First-principles data

rhombohedral Au2Ag2In (R3m), neutral gold-on-silver antisite defect (Au_Ag) (next to 9 Ag and 3 Au), pure-element reservoirs, 35-atom supercell
functional: r2SCAN
energy of formation: -0.11 eV

InGaAl4Sb6 (Pm)
functional: HISS
computed largest eigenvalue gap in the neighborhood of the Fermi level: 1.622 eV
computed gap between the highest occupied and lowest unoccupied levels: 1.622 eV

Ti2Pd3Ag (P4/mmm)
functional: PBEsol
remark: without LO-TO splitting
highest phonon wavenumber at q = 0 (without LO–TO splitting): 254 cm-1

rhombohedral ordered In0.2Ga0.2Al0.6Sb (R3m), (11-20) surface plane, film 6.6 angstroms in thickness
functional: HSE06
EA: 4.59 eV

YZnNiGe2 (I-4m2), (100) surface, 6.0 Å film
functional: HISS
electron work function: 4.21 eV

YAlGeO5 (Pbam), Mg substituting for Al, 1 in 4
functional: r2SCAN
unit-cell edge length a: 7.220 Å
b: 8.420 Å
c-axis lattice parameter: 5.672 Å
mean dopant–neighbour distance over the 6 closest atoms: 1.991 Å
per-atom volume change ΔV/V0: 1.794 %

rhombohedral WSTe (R3m), sheet, thickness 1 layer
functional: HSE06+D3
computed smallest valence-to-conduction band gap at the same k-point: 2.154 eV

tetragonal Sc2Ti2Sn2O (I4/mmm), substitutional nitrogen impurity at the oxygen site (N_O), 1 in every 5 substituted
functional: r2SCAN
electronic DOS in a window of about ±0.4 eV centered on the Fermi energy: 0.818 states/eV per atom